1. HfMoN₂ [P3m1], -2.4% biaxial strain in (0001), no Poisson relaxation: PBEsol nearest-neighbor distance averaged over all atoms 2.176 Å, shortest Mo–neighbor distance in the first coordination shell 2.153 Å, d_max from Mo to its first coordination shell 2.162 Å